Calculated properties

According to transition-state theory on HSE06-D3(BJ)//r2SCAN+rVV10, the reaction O-H* + Hf(OtBu)4 → O-Hf(OtBu)3* + tBuOH (Hf(OtBu)4 = tetrakis(tert-butoxo)hafnium) at a full inhibitor layer of bis(dimethylamino)dimethylsilane (bound by SiMe2(NMe2)2 + H* → SiC4H12N* + C2H7N; 2.1 per nm²) on amorphous SiO2 with 4.1 OH/nm² (1.45 nm² cell, gas at 10 Pa) (remark: not checked against measurements; crowded by its periodic images; one patch of a glass that a learned potential made; the slab has a lower form; with estimated vibrations) has a Arrhenius activation energy of the reaction from the adsorbed state (250 °C) of 1.82 eV and a log10 of the rate constant of the reaction from the adsorbed state in s⁻¹ (250 °C) of -6.7.
According to transition-state theory on rev-vdW-DF2//r2SCAN+rVV10, the reaction Ru(EtCp)2 → C14H17Ru* + H* (by C-H scission; Ru(EtCp)2 = bis(ethylcyclopentadienyl)ruthenium) at a full inhibitor layer of ethanol (bound by EtOH → C2H5O* + ½ H2; 5.7 per nm²), less one molecule per cell, on clean ruthenium (0001) surface (1.57 nm² cell, gas at 10 Pa) (remark: not checked against measurements; an unconfirmed saddle; the inhibitors move aside, over an unknown barrier; with estimated vibrations) has a Arrhenius activation energy of the reaction from the adsorbed state (250 °C) of 0.83 eV, a log10 of the rate constant of the reaction from the adsorbed state in s⁻¹ (250 °C) of 4.9, a log10 of the reverse rate constant in s⁻¹ (250 °C) of 9.8 and a log10 of the reaction probability per collision (250 °C) of -8.6.
According to transition-state theory on optB88-vdW//r2SCAN+rVV10, the reaction N-H* + MoCl5 → N-MoCl4* + HCl at a full inhibitor layer of hexafluoroacetylacetone (enol) (bound by Hhfac + NH2* → C5HO2F6* + NH3; 1.7 per nm²), less one molecule per cell, on amorphous Si3N4 with 4.3 NH2 and 4.3 NH per nm² (1.16 nm² cell, gas at 10 Pa) (remark: not checked against measurements; its edge-sharing tetrahedra may be unusually reactive; one patch of a glass that a learned potential made; the slab has a lower form; with estimated vibrations) has a Arrhenius activation energy of the reaction from the adsorbed state (400 °C) of 1.10 eV, a log10 of the rate constant of the reaction from the adsorbed state in s⁻¹ (400 °C) of 5.0, a log10 of the reverse rate constant in s⁻¹ (400 °C) of 10.4 and a log10 of the reaction probability per collision (400 °C) of -3.1.